Simulation summary

| Compound | Space group | Case | Functional | Result |
|---|---|---|---|---|
| Al4AuPdY2 | Amm2 | neutral yttrium antisite on the aluminum site (5-fold site), 32-site supercell | AM05 | density of states within about 0.4 eV of the Fermi energy 0.391 states/eV per atom |
| rhombohedral Ba2BiO6Ta | - | germanium on the tantalum site, 1 out of 4 | SevenNet-0 (machine-learned potential) | ΔE_sub 5.37 eV |
| Au7Cu2 | P-62m | neutral gold monovacancy (11-fold site), 27-atom cell, Au-rich growth conditions | PET-OMat-S (machine-learned potential) | formation enthalpy 0.34 eV |
| Ba2HfS2Se2 | I4/mmm | - | N12-SX | theoretical minimum direct band gap 1.481 eV |